DFT results

1. alpha-GaN, substitutional Fe impurity at the Ga site adjacent to a substitutional Si impurity at the Ga site, charge +1, spin 5/2, about C1 symmetry, nucleus: Ga with 4 N at 1.94 to 1.96 Å, 3.2 Å from the atom with the most spin: r2SCAN on HSE06 geometries (remark: the isotropic part lacks core polarization; in a test radical the isotropic part was over 25% off the all-electron value) isotropic ⁶⁹Ga hyperfine coupling a 6.92 MHz, axial ⁶⁹Ga hyperfine coupling b (A∥ = a + 2b) 1.11 MHz